DFT results

HSE06, on the structure from r2SCANh, of the electrons alone, at long wavelengths predicts that LiLuSiO4 (space group Pnma, No. 62) has a n (HSE06) of 1.711 and an optical birefringence from the HSE06 hybrid functional of 0.034.

r2SCAN+rVV10 gives CsHgP (space group Cmcm) a ρ of 5.61 g/cm^3, a ΔE vs. competing phases of 82 meV per atom and a cohesive energy per atom of 2.07 eV/atom.

r²SCAN gives SmS2 (space group C2/m, No. 12) an enthalpy of formation of -2.01 eV/atom.

r²SCAN predicts that Mg3Ga2Al2B8 (space group P-3m1) has a ρ of 3.67 g/cm^3, a ΔE vs. competing phases of 40 meV per atom, a cohesive energy per atom of 4.64 eV/atom and a total DOS at the Fermi energy of 0.13 per eV per atom.